First-principles data

Compound; Space group; System; Functional; Remark; Result
interstitial Cl in amorphous In-Ga oxide (In:Ga = 2:1); -; at a site where it rests at charge -1 as a chloride ion, with Cl bonded to Ga at 2.33 Å, In at 2.64 Å, In at 2.92 Å, Fermi level at the conduction band minimum, against ½Cl2; hybrid DFT (HSE06); "a learned potential made the glass; not checked against measurements; one site in one model; includes a lasting rearrangement of the glass"; formation energy in charge state -1 -0.38 eV
reaction MoCpN(CO)* → MoCp(CO)* + N* on Mo(110); -; -; rev-vdW-DF2; this method missed its lab check; forward barrier Ea,fwd, referenced to the adsorbed reactant 0.86 eV
diamond cubic Si; -; substitutional Co (Co_Si), charge -1, spin 1, about Cs symmetry, nucleus: Co with 4 Si at 2.31 to 2.33 Å, part of the defect and with the most spin; r2SCAN on HSE06 geometries; "transition-metal guests' couplings missed their lab check; the orbital term is left out, and may be large; in a test radical the isotropic part was over 25% off the all-electron value"; "isotropic HFC a_iso for cobalt-59 -34.4 MHz; ⁵⁹Co dipolar hyperfine term A_dip (A∥ = A_iso + 2A_dip) -25.0 MHz"
first transition state in the aqueous oxidation of the Ge-Si bond of Ge(OH)3-SiH3 (a cluster model of SiGe) by H2O2; -; "3 further explicit waters, etchant at 1 mol/L, multistep oxidation; at this point: Si-O forms and 2 H transfers"; B3LYP-D4/C-PCM; -; "Ge–Si distance to the leaving group 2.418 Å; imaginary frequency magnitude 309 cm^-1"
clean CoSi2(111) surface with Si–Co–Si trilayer termination; -; C atom (bonded to 2 H and O, and to Si of the surface) of intact adsorbed HCHO, coverage 0.91 per nm²; RPBE ΔSCF on r2SCAN+rVV10 geometries; not checked against measurements; C 1s CLS (reference: C bonded to 2 H and O in HCHO gas, WF of the adsorbate-free surface added) -4.40 eV
Cl_i defect in amorphous In-Ga-Zn oxide, cation ratio In:Ga:Zn = 5:1:6; -; at a site where it rests at charge -1 as a chloride ion, with Cl bonded to Ga at 2.56 Å, Zn at 2.61 Å, Zn at 2.75 Å, In at 2.87 Å, In at 2.97 Å, Fermi level at the conduction band minimum, against ½Cl2; DD-PBE0; "a learned potential made the glass; not checked against measurements; one site in one model"; formation energy in charge state -1 -0.95 eV
wurtzite AlN with Mg on 25% of the cation sites and Ta on 12.5% of the cation sites; -; stress-free, one quasi-random Al30Mg12Ta6N48 cell, single domain; r2SCAN+rVV10; not checked against measurements; "e33 2.05 C m⁻²; e31 -0.56 C m⁻²; e15 -0.27 C m⁻²; e31,f -1.55 C m⁻²"
Si0.75Ge0.25(001) 2×1, H-covered, strained to Si, −1.0%; -; reaction SiH2(g) + H* → SiH3* (insertion in a surface bond) at a surface Si atom, 2.36 nm² cell; r2SCAN+rVV10; "not checked against measurements; no saddle was found; one random arrangement of the alloy"; E_act, measured from the start of the reaction coordinate 0.00 eV
pair of neutral Cl and Ga atoms in vacuum; -; lowest electronic state found, relative to the separate atoms; scalar-relativistic CCSD(T); not checked against measurements; "E_int at R = 1.8 Å -2.947 eV; E_int at R = 2 Å -4.401 eV"
Cp adsorbed on Al-terminated Al3Ta(110); -; -; rev-vdW-DF2; -; "minimum adsorbate–surface C–Al distance 2.27 Å; largest C-C bond length inside the adsorbate 1.44 Å"
water-solvated [FeF2(OH)(H2O)3] complex; -; octahedral, sextet; ωB97M-V/SMD//B3LYP-D4 with 12 explicit outer waters; -; net intrinsic atomic orbital charge of the outer-sphere water molecules 0.12 e
bare TiN(100); -; "reaction MoO2Cl2 → MoO2Cl* + Cl* at a full inhibitor layer of ethanethiol (bound by EtSH → C2H5S* + ½ H2; 5.0 per nm²), less one molecule per cell,, 1.78 nm² cell"; rev-vdW-DF2//r2SCAN+rVV10; "not checked against measurements; its electronic state is in doubt; other bonds change too; the inhibitors move aside, over an unknown barrier"; final-state energy with products adsorbed, relative to reactants at infinite separation -2.53 eV
CH3CH(CH2)NCHCHNCH(CH3)CH3 adsorbed on Ni-terminated δ-Ni2Si(100) (axes b < a < c); -; -; optB88-vdW//rev-vdW-DF2; the same calculation in rev-vdW-DF2 missed its lab check; formation energy E_f with respect to gaseous CH4, NH3 and H2 6.51 eV
β-MoSi2; P6222; interstitial O, in the growth that favours it most, with chemical potentials relative to the elements of -4.29 eV for O; r2SCAN with HSE06 band edges; "an unsure finite-size correction; a lower state may be missing; not checked against measurements"; "formation energy (charge 0, Fermi level at VBM) 5.03 eV; formation energy (charge -2, Fermi level at VBM) 5.95 eV; defect formation energy at mid-gap 5.03 eV"
pair of neutral F and V atoms in vacuum; -; lowest electronic state found, relative to the separate atoms; scalar-relativistic MP2; "not checked against measurements; less sure, as one determinant describes the pair poorly"; E_int at R = 0.2 Å 4286.7 eV
0.25 ML O(hcp)/Ru(0001) in the (2×2) phase; -; reaction MoOCl4 → MoCl4* + O*, 1.01 nm² cell; r2SCAN+rVV10; not checked against measurements; final-state energy with products adsorbed, relative to reactants at infinite separation -3.34 eV
a single Ru adatom on Co(0001) with Zn in a quarter of its top layer; -; -; transition-state theory on r2SCAN+rVV10 with RPBE's prefactor; "not checked against measurements; the added element's arrangement is assumed; the prefactor is assumed, and may be tenfold off"; "Γex per path for adatom exchange with a surface atom at 25 °C 5.8e-13 s⁻¹; Γex per path for adatom exchange with a surface atom at 100 °C 4.9e-08 s⁻¹; Γex per path for adatom exchange with a surface atom at 250 °C 0.020 s⁻¹; Γex per path for adatom exchange with a surface atom at 400 °C 27 s⁻¹"
amorphous Si3N4 with 4.3 NH2 and 4.3 NH per nm²; -; etch step (*N)3SiF + HF(g) + NH3(g) → (*N)2SiF2 + *NH + NH3(g) (HF breaking the Si-N back bond, with NH3 as the proton's relay), at the Si that starts bonded to F at 1.61, N at 1.74, N at 1.74 and N at 1.75 Å, whose 1.74 Å bond breaks, 1.16 nm² cell; RPBE//r2SCAN+rVV10; "not checked against measurements; its edge-sharing tetrahedra may be unusually reactive; one patch of a glass that a learned potential made; one site of one small amorphous model; the surface is metastable, as it has a lower form"; "ΔE_rxn with reactants and products at infinite separation -0.60 eV; energy of the adsorbed products relative to the separated reactants -0.56 eV; energy required to desorb the volatile reaction product -0.04 eV"
amorphous In-Ga-Zn-O (In:Ga:Zn = 1:2:1); -; "O atom (bonded to 3 Ga; 3.59 Å from the defect) at an O vacancy (charge 0; the missing O was bonded to 3 Ga; nearest metals Ga at 1.6 Å, Ga at 1.6 Å, Ga at 2.4 Å, Ga at 3.2 Å and Zn at 3.4 Å)"; DFT (r2SCAN); "such values missed their lab check; a learned potential made the glass"; "C_Q(¹⁷O) 6.13 MHz; asymmetry parameter η of the electric field gradient tensor 0.18"
amorphous In-Ga-Zn-O (In:Ga:Zn = 10:1:1); -; O atom (neighbours In at 2.08 Å (which has 5 O), In at 2.20 Å (5 O), In at 2.27 Å (6 O)), defect-free, quenched sample 1; LAK ΔSCF on r2SCAN geometries; "not checked against measurements; a learned potential made the glass"; O 1s XPS binding energy shift vs. the mean over O atoms in the defect-free film -0.16 eV
bulk AlF3; R-3c; etch reaction AlF3(s) + 2 HI(g) → AlFI2(g) + 2 HF(g); ωB97M-V//r2SCAN+rVV10; only r2SCAN+rVV10 has a lab check's verdict; net reaction energy per atom removed 3.91 eV
cleavage of the PtBr–CO bond in gas-phase PtBr(CO); -; -; B2GP-PLYP-D3(BJ)//ωB97X-D3(BJ); not checked against measurements; BDE(0 K) 2.69 eV
Al0.75Sc0.25N:As (wurtzite, 4.17% of anion sites substituted); -; stress-free, one quasi-random Al36Sc12N46As2 cell; r2SCAN+rVV10; this method missed its lab check; electromechanical coupling factor kt² 11.6 %
wz-AlN:Ca,Ti with 16.7% Ca and 16.7% Ti as percentages of all cation sites; -; (0001) film at -3% biaxial strain, one quasi-random Al32Ca8Ti8N48 cell, single domain; r2SCAN+rVV10; -; "clamped-ion piezoelectric coefficient e33 -0.74 C m⁻²; ionic contribution to the piezoelectric coefficient e33 1.68 C m⁻²; clamped-ion elastic constant C33 421 GPa"
reactant complex of the gas-phase oxidative addition Ir(MeCp) + H2O → IrH(MeCp)(OH); -; triplet; ωB97X-D3(BJ); -; "entropy relative to the separated reactants at 298 K and 1 bar -132.9 J/(mol K); net Hirshfeld charge on the first reactant moiety -0.23 e; fragment spin population of reactant 1 1.94"
gas-phase unimolecular decomposition of the SnCl2(OH)2 cation to the SnCl2(OH) cation and neutral OH; -; -; ωB97M-V//ωB97X-D3(BJ); not checked against measurements; fragmentation energy at 0 K 1.23 eV
silanol-terminated SiO2(101) in the α-cristobalite structure, αOH = 4.9 OH/nm² (single silanols only); -; reaction O-H* + SiH2I2 → O-SiH2I* + HI (first ligand exchange), 1.63 nm² cell; transition-state theory on rev-vdW-DF2//r2SCAN+rVV10; r2SCAN+rVV10 missed its lab check on barriers; "log10 k (s⁻¹) for barrier crossing from the adsorbed state, 300 °C 5.7; log10 k (s⁻¹) for barrier crossing from the adsorbed state, 400 °C 6.6"
Ti(CH3CH(CH3)O)(CH3C(CH3)O) adsorbed on Al-terminated γ-TiAl(110); -; -; rev-vdW-DF2; -; "d_max(C-O) within the adsorbate 1.47 Å; d_max(Ti-C) within the adsorbate 2.56 Å"
gas-phase dissociation BMe2(NHMe) → BMe2 + NHMe; -; -; CCSD(T)//ωB97X-D3(BJ); not checked against measurements; BDE(0 K) 5.60 eV
Ta(CH3)2(NH3)Cl2* dissociation into Ta(CH3)2Cl2* + NH3* on the nitrogen-terminated (10-11) surface of ε-TaN; -; -; rev-vdW-DF2; "this method missed its lab check; a stray imaginary mode, so a lower structure may lie near"; forward barrier Ea,fwd, referenced to the adsorbed reactant 0.85 eV
the reaction Ru(C6H6)* → Ru* + C6H6* on Al-terminated RuAl(100); -; -; rev-vdW-DF2; this method puts whole depositions too far uphill; reaction energy relative to isolated adsorbed species, without coadsorbate interactions 1.19 eV
hexagonal SiC (4H, P6₃mc) with 3.0×10²¹ Sb atoms/cm³ occupying 6.25% of the Si positions; -; periodic array of neutral dopants, site beside 4 C (quasi-cubic), at the undoped r2SCAN lattice, site symmetry 3m, no spin-orbit coupling; TASK on r2SCAN geometries; "not checked against measurements; another form is close in energy, and other methods may prefer it"; "doping-induced valence band edge shift (aligned at the host cores) -0.104 eV; unfolded spectral weight of the valence band maximum 96 %; antimony character of the valence band edge 2.8 %; CBM shift upon doping, with host-core alignment -0.269 eV; spectral weight retained by the conduction band edge 97 %; Sb contribution to the conduction band minimum 18 %"